DFT results

- K2O12SrV4 (P4/nbm, No. 125): HSE06, on the structure from r2SCAN, of the electrons alone, at long wavelengths HSE06 birefringence 0.071, refractive index n (HSE06) 1.718